Computed values

With DFT (LDA), we obtain for GeSn4C (Imm2) a volume of 25.1 Å³ per atom. With DFT (r2SCAN), we obtain for hexagonal Cs₃Mn₂ZnF₉ (P6₃/mmc) a net moment of 0.00 μB per atom.